First-principles data

With WC, we obtain for NaFeF₃ (space group Cmcm) (+2% [010] uniaxial strain) a theoretical bandgap energy of 0.00 eV.

With r2SCAN+D3(BJ), we obtain for In₂SbAsS₆Se₂ (space group P1) a theoretical bandgap energy of 2.14 eV.

With HSE06, we obtain for Fe₂Co₃PtNi₂ (space group Cmmm) a theoretical bandgap energy of 0.00 eV.

Calculations on Kr (space group Fm3̄m) with N12-SX yield a theoretical bandgap energy of 8.52 eV. In experiments on Kr (solid), the band gap is 11.6 eV (between occupied and unoccupied single-particle bands).

With HISS, we obtain for a 2D sheet of WMoS₃Se a theoretical bandgap energy of 2.23 eV.

With r2SCAN+rVV10, we obtain for Sc₆RuSe₂ (space group P6̄2m) (at 6 gigapascals) a theoretical bandgap energy of 0.00 eV.

Calculations on C6F15P (space group R-3) (at 4.5 GPa) with r2SCANh yield a theoretical bandgap energy of 5.91 eV.

With HSE03, we obtain for TiAgGe₂ (space group P4/nmm) a theoretical bandgap energy of 0.00 eV.

With LDA, we obtain for NbW₃Co₈ (space group P4̄m2) a theoretical bandgap energy of 0.00 eV.

With r2SCAN, we obtain for Ir2RhCu21 (space group P2/m) a theoretical bandgap energy of 0.00 eV.

Calculations on CdIn₂SiO₆ (space group R3̄) with WC yield a theoretical bandgap energy of 1.18 eV.

With HSE06, we obtain for BaCuTe₂ (space group P4/nmm) ((001)-plane biaxial strain: +0.5%) a theoretical bandgap energy of 0.00 eV.

Calculations on Sr₂Ni₂SiGe₅ (space group Amm2) with BLYP yield a theoretical bandgap energy of 0.00 eV.

Calculations on Be₂ZnS₂Se (space group Cmc2₁) with PBEsol yield a theoretical bandgap energy of 2.94 eV.

Calculations on Ag₃TlZrS₄ (space group P4̄3m) ((001)-plane biaxial strain: -1%) with DD-PBE0 yield a theoretical bandgap energy of 3.05 eV.

With PBEsol, we obtain for Ru₃Rh₂NiAl₂ (space group P4/mmm) a theoretical bandgap energy of 0.00 eV.

With LDA, we obtain for CSi₅ (space group C222) a theoretical bandgap energy of 0.00 eV.

Calculations on Cr₂PdB₂ (space group Immm) with HSEsol (remark: not the ground state; doubtful) yield a theoretical bandgap energy of 0.00 eV.

Calculations on Sr₂Ni₄Mg₃Zn₃ (space group P2/m) with HSE06 yield a theoretical bandgap energy of 0.00 eV.

Calculations on a 2D sheet of NpI₃ with HSE06 yield a theoretical bandgap energy of 2.21 eV.

With r2SCAN, we obtain for Tl₂RuCl₂Br₄ (space group C2/m) (under biaxial strain of -2.25% in the (010) plane, other dimensions fixed) a theoretical bandgap energy of 0.00 eV.

Calculations on WMoPd₄ (space group P4/mmm) ([001], [110] shear strain component = +1.5%) with r2SCAN yield a theoretical bandgap energy of 0.00 eV.

With HSE06+D3(BJ), we obtain for La₂PBr₂ (space group P3̄m1) a theoretical bandgap energy of 0.00 eV.

With LDA, we obtain for Ti3InN (space group Pm-3m) (+2.4% biaxial strain in the (111) plane, other dimensions held) a theoretical bandgap energy of 0.00 eV.